Within r2SCAN, PtVTi2 (#40) is found to have a free-carrier plasma frequency of 2.32 eV, a root mean square (RMS) electron velocity on the Fermi surface of 1.99 ×10⁵ m/s, a ρ0 × λ of 19.7 ×10⁻¹⁶ Ω m², a minimum unscreened plasma frequency of 1.97 eV, a maximum plasma frequency of 2.84 eV and a resistivity × MFP along the best axis of 13.7 ×10⁻¹⁶ Ω m².
Cu2Pt9Ta (#123) was studied in r2SCAN, where its free-carrier plasma frequency equals 4.33 eV, its root mean square (RMS) electron velocity on the Fermi surface equals 3.08 ×10⁵ m/s, its ρ0 × λ equals 9.25 ×10⁻¹⁶ Ω m², its minimum unscreened plasma frequency equals 3.74 eV, its maximum plasma frequency equals 4.59 eV and its resistivity × MFP along the best axis equals 8.18 ×10⁻¹⁶ Ω m².
Within r2SCAN, Ni2Ca3 (#65) is found to have a free-carrier plasma frequency of 2.67 eV, a root mean square (RMS) electron velocity on the Fermi surface of 3.45 ×10⁵ m/s, a ρ0 × λ of 26.4 ×10⁻¹⁶ Ω m², a minimum unscreened plasma frequency of 2.15 eV, a maximum plasma frequency of 3.17 eV and a resistivity × MFP along the best axis of 21.8 ×10⁻¹⁶ Ω m².
Zn5Zr3 (#65) was studied in r2SCAN, where its free-carrier plasma frequency equals 3.56 eV, its root mean square (RMS) electron velocity on the Fermi surface equals 4.72 ×10⁵ m/s, its ρ0 × λ equals 18.8 ×10⁻¹⁶ Ω m², its minimum unscreened plasma frequency equals 3.35 eV, its maximum plasma frequency equals 3.67 eV and its resistivity × MFP along the best axis equals 17.4 ×10⁻¹⁶ Ω m².
Y8Ge3Te5 (#166) was studied in r²SCAN+rVV10, where its free-carrier plasma frequency equals 3.34 eV, its root mean square (RMS) electron velocity on the Fermi surface equals 6.88 ×10⁵ m/s, its ρ0 × λ equals 30.9 ×10⁻¹⁶ Ω m², its minimum unscreened plasma frequency equals 3.23 eV, its maximum plasma frequency equals 3.39 eV and its resistivity × MFP along the best axis equals 30.4 ×10⁻¹⁶ Ω m².
Within r2SCAN, GaYLa2N (#123) is found to have a free-carrier plasma frequency of 3.11 eV, a root mean square (RMS) electron velocity on the Fermi surface of 4.65 ×10⁵ m/s, a ρ0 × λ of 23.9 ×10⁻¹⁶ Ω m², a minimum unscreened plasma frequency of 3.11 eV, a maximum plasma frequency of 3.12 eV and a resistivity × MFP along the best axis of 23.4 ×10⁻¹⁶ Ω m².
CoNpC2 (#38) was studied in r2SCAN, where its free-carrier plasma frequency equals 1.29 eV, its root mean square (RMS) electron velocity on the Fermi surface equals 1.42 ×10⁵ m/s, its ρ0 × λ equals 48.8 ×10⁻¹⁶ Ω m², its minimum unscreened plasma frequency equals 0.83 eV, its maximum plasma frequency equals 1.62 eV and its resistivity × MFP along the best axis equals 36.4 ×10⁻¹⁶ Ω m².
Within r2SCAN, InTl2Fr (#11) is found to have a free-carrier plasma frequency of 3.80 eV, a root mean square (RMS) electron velocity on the Fermi surface of 6.44 ×10⁵ m/s, a ρ0 × λ of 24.1 ×10⁻¹⁶ Ω m², a minimum unscreened plasma frequency of 1.08 eV, a maximum plasma frequency of 5.16 eV and a resistivity × MFP along the best axis of 13.7 ×10⁻¹⁶ Ω m².
Co17Hf2 (#166) was studied in r2SCAN, where its free-carrier plasma frequency equals 3.66 eV, its root mean square (RMS) electron velocity on the Fermi surface equals 3.07 ×10⁵ m/s, its ρ0 × λ equals 14.9 ×10⁻¹⁶ Ω m², its minimum unscreened plasma frequency equals 3.43 eV, its maximum plasma frequency equals 4.07 eV and its resistivity × MFP along the best axis equals 11.9 ×10⁻¹⁶ Ω m².
Zn3Ag2Gd (#191) was studied in r2SCAN, where its free-carrier plasma frequency equals 4.58 eV, its root mean square (RMS) electron velocity on the Fermi surface equals 5.76 ×10⁵ m/s, its ρ0 × λ equals 14.9 ×10⁻¹⁶ Ω m², its minimum unscreened plasma frequency equals 4.57 eV, its maximum plasma frequency equals 4.62 eV and its resistivity × MFP along the best axis equals 14.2 ×10⁻¹⁶ Ω m².
Within r2SCAN, Sc3Zn9Ga2 (Immm) is found to have a free-carrier plasma frequency of 4.26 eV, a root mean square (RMS) electron velocity on the Fermi surface of 5.34 ×10⁵ m/s, a ρ0 × λ of 15.7 ×10⁻¹⁶ Ω m², a minimum unscreened plasma frequency of 3.84 eV, a maximum plasma frequency of 4.70 eV and a resistivity × MFP along the best axis of 13.1 ×10⁻¹⁶ Ω m².
Ga7PdSr2 (#115) was studied in r2SCAN, where its free-carrier plasma frequency equals 4.88 eV, its root mean square (RMS) electron velocity on the Fermi surface equals 7.94 ×10⁵ m/s, its ρ0 × λ equals 17.3 ×10⁻¹⁶ Ω m², its minimum unscreened plasma frequency equals 3.41 eV, its maximum plasma frequency equals 5.46 eV and its resistivity × MFP along the best axis equals 14.0 ×10⁻¹⁶ Ω m².
Within r²SCAN+rVV10, SnAsN (#14) is found to have a free-carrier plasma frequency of 5.80 eV, a root mean square (RMS) electron velocity on the Fermi surface of 14.3 ×10⁵ m/s, a ρ0 × λ of 21.5 ×10⁻¹⁶ Ω m², a maximum plasma frequency of 7.22 eV and a resistivity × MFP along the best axis of 13.9 ×10⁻¹⁶ Ω m².
Sr6Ga5 (Immm) was studied in r2SCAN, where its free-carrier plasma frequency equals 1.84 eV, its root mean square (RMS) electron velocity on the Fermi surface equals 3.18 ×10⁵ m/s, its ρ0 × λ equals 53.9 ×10⁻¹⁶ Ω m², its minimum unscreened plasma frequency equals 1.68 eV, its maximum plasma frequency equals 1.96 eV and its resistivity × MFP along the best axis equals 47.5 ×10⁻¹⁶ Ω m².
VHoB4 (#55) was studied in r2SCAN, where its free-carrier plasma frequency equals 1.84 eV, its root mean square (RMS) electron velocity on the Fermi surface equals 2.84 ×10⁵ m/s, its ρ0 × λ equals 44.8 ×10⁻¹⁶ Ω m², its minimum unscreened plasma frequency equals 1.45 eV, its maximum plasma frequency equals 2.26 eV and its resistivity × MFP along the best axis equals 33.4 ×10⁻¹⁶ Ω m².
TiAg4 (I4/m) was studied in r2SCAN, where its free-carrier plasma frequency equals 2.79 eV, its root mean square (RMS) electron velocity on the Fermi surface equals 4.11 ×10⁵ m/s, its ρ0 × λ equals 27.3 ×10⁻¹⁶ Ω m², its minimum unscreened plasma frequency equals 1.94 eV, its maximum plasma frequency equals 3.97 eV and its resistivity × MFP along the best axis equals 12.8 ×10⁻¹⁶ Ω m².
Within r2SCAN, Sn2Zn4Ca3 (#12) is found to have a free-carrier plasma frequency of 3.45 eV, a root mean square (RMS) electron velocity on the Fermi surface of 5.85 ×10⁵ m/s, a ρ0 × λ of 26.4 ×10⁻¹⁶ Ω m², a minimum unscreened plasma frequency of 2.66 eV, a maximum plasma frequency of 4.02 eV and a resistivity × MFP along the best axis of 19.9 ×10⁻¹⁶ Ω m².
A15 Fe was studied in r2SCAN, where its free-carrier plasma frequency equals 5.57 eV, its root mean square (RMS) electron velocity on the Fermi surface equals 4.16 ×10⁵ m/s, its ρ0 × λ equals 9.02 ×10⁻¹⁶ Ω m² and its degree of spin polarization of the current equals 56 %. When Fe (Im-3m) is measured, the plasma energy is 3.94 eV (from infrared Drude fit, optical).
Within r2SCAN, Fe9Mn3C4 (#1) is found to have a free-carrier plasma frequency of 2.42 eV, a root mean square (RMS) electron velocity on the Fermi surface of 2.46 ×10⁵ m/s, a ρ0 × λ of 23.6 ×10⁻¹⁶ Ω m², a minimum unscreened plasma frequency of 2.32 eV, a maximum plasma frequency of 2.48 eV and a resistivity × MFP along the best axis of 20.7 ×10⁻¹⁶ Ω m².
CuPdNi2 (#123) was studied in r2SCAN, where its free-carrier plasma frequency equals 6.41 eV, its root mean square (RMS) electron velocity on the Fermi surface equals 4.99 ×10⁵ m/s, its ρ0 × λ equals 7.17 ×10⁻¹⁶ Ω m², its minimum unscreened plasma frequency equals 6.35 eV, its maximum plasma frequency equals 6.44 eV and its resistivity × MFP along the best axis equals 7.14 ×10⁻¹⁶ Ω m².
In4La3 (#71) was studied in r2SCAN, where its free-carrier plasma frequency equals 2.21 eV, its root mean square (RMS) electron velocity on the Fermi surface equals 3.08 ×10⁵ m/s, its ρ0 × λ equals 32.8 ×10⁻¹⁶ Ω m², its minimum unscreened plasma frequency equals 1.25 eV, its maximum plasma frequency equals 2.75 eV and its resistivity × MFP along the best axis equals 20.7 ×10⁻¹⁶ Ω m².
Within r²SCAN+rVV10, BiBa2Sb (#38) is found to have a free-carrier plasma frequency of 1.43 eV, a root mean square (RMS) electron velocity on the Fermi surface of 3.56 ×10⁵ m/s, a ρ0 × λ of 92.9 ×10⁻¹⁶ Ω m², a minimum unscreened plasma frequency of 0.77 eV, a maximum plasma frequency of 2.20 eV and a resistivity × MFP along the best axis of 42.9 ×10⁻¹⁶ Ω m².
Within r2SCAN, rhombohedral Co17Gd2 is found to have a free-carrier plasma frequency of 3.51 eV, a root mean square (RMS) electron velocity on the Fermi surface of 2.63 ×10⁵ m/s, a ρ0 × λ of 16.5 ×10⁻¹⁶ Ω m², a minimum unscreened plasma frequency of 3.47 eV, a maximum plasma frequency of 3.58 eV and a resistivity × MFP along the best axis of 15.6 ×10⁻¹⁶ Ω m².
La2Pt4GaGe3 (P-4m2) was studied in r2SCAN, where its free-carrier plasma frequency equals 4.15 eV, its root mean square (RMS) electron velocity on the Fermi surface equals 5.06 ×10⁵ m/s, its ρ0 × λ equals 15.3 ×10⁻¹⁶ Ω m², its minimum unscreened plasma frequency equals 2.10 eV, its maximum plasma frequency equals 4.86 eV and its resistivity × MFP along the best axis equals 11.2 ×10⁻¹⁶ Ω m².
Within r2SCAN, Al2Cu9La (#141) is found to have a free-carrier plasma frequency of 4.27 eV, a root mean square (RMS) electron velocity on the Fermi surface of 4.33 ×10⁵ m/s, a ρ0 × λ of 12.9 ×10⁻¹⁶ Ω m², a minimum unscreened plasma frequency of 4.22 eV, a maximum plasma frequency of 4.36 eV and a resistivity × MFP along the best axis of 11.8 ×10⁻¹⁶ Ω m².
Within r2SCAN, CuY2La (#99) is found to have a free-carrier plasma frequency of 2.81 eV, a root mean square (RMS) electron velocity on the Fermi surface of 3.23 ×10⁵ m/s, a ρ0 × λ of 22.4 ×10⁻¹⁶ Ω m², a minimum unscreened plasma frequency of 1.28 eV, a maximum plasma frequency of 3.32 eV and a resistivity × MFP along the best axis of 16.4 ×10⁻¹⁶ Ω m².
AgMgBaAs2 (#119) was studied in r2SCAN, where its free-carrier plasma frequency equals 3.11 eV, its root mean square (RMS) electron velocity on the Fermi surface equals 4.53 ×10⁵ m/s, its ρ0 × λ equals 24.6 ×10⁻¹⁶ Ω m², its minimum unscreened plasma frequency equals 2.79 eV, its maximum plasma frequency equals 3.66 eV and its resistivity × MFP along the best axis equals 19.9 ×10⁻¹⁶ Ω m².
Zn3Ag4Mg (#25) was studied in r2SCAN, where its free-carrier plasma frequency equals 7.73 eV, its root mean square (RMS) electron velocity on the Fermi surface equals 12.2 ×10⁵ m/s, its ρ0 × λ equals 10.4 ×10⁻¹⁶ Ω m², its minimum unscreened plasma frequency equals 7.30 eV, its maximum plasma frequency equals 8.24 eV and its resistivity × MFP along the best axis equals 9.66 ×10⁻¹⁶ Ω m².
Within r2SCAN, In2Ag2CaBa (#164) is found to have a free-carrier plasma frequency of 3.50 eV, a root mean square (RMS) electron velocity on the Fermi surface of 3.92 ×10⁵ m/s, a ρ0 × λ of 18.1 ×10⁻¹⁶ Ω m², a minimum unscreened plasma frequency of 1.91 eV, a maximum plasma frequency of 4.07 eV and a resistivity × MFP along the best axis of 14.2 ×10⁻¹⁶ Ω m².
Within r2SCAN, ZnSrGe (#194) is found to have a free-carrier plasma frequency of 1.39 eV, a root mean square (RMS) electron velocity on the Fermi surface of 3.46 ×10⁵ m/s, a ρ0 × λ of 112 ×10⁻¹⁶ Ω m², a minimum unscreened plasma frequency of 0.74 eV, a maximum plasma frequency of 1.62 eV and a resistivity × MFP along the best axis of 85.9 ×10⁻¹⁶ Ω m².
Within r2SCAN, CaGaN (P4/nmm) is found to have a free-carrier plasma frequency of 4.23 eV, a root mean square (RMS) electron velocity on the Fermi surface of 8.81 ×10⁵ m/s, a ρ0 × λ of 25.2 ×10⁻¹⁶ Ω m², a minimum unscreened plasma frequency of 1.94 eV, a maximum plasma frequency of 4.99 eV and a resistivity × MFP along the best axis of 18.4 ×10⁻¹⁶ Ω m².
Within r2SCAN, Al3Ir (#194) is found to have a free-carrier plasma frequency of 3.45 eV, a root mean square (RMS) electron velocity on the Fermi surface of 5.52 ×10⁵ m/s, a ρ0 × λ of 27.6 ×10⁻¹⁶ Ω m², a minimum unscreened plasma frequency of 3.36 eV, a maximum plasma frequency of 3.60 eV and a resistivity × MFP along the best axis of 19.7 ×10⁻¹⁶ Ω m².